Er2Fe3Si5 [P4/mnc] by DFT (r2SCAN) → rigidity modulus 109 GPa, E-modulus 260 GPa
BaInSb [Pnma] by r2SCAN+rVV10 → rigidity modulus 18 GPa, E-modulus 46 GPa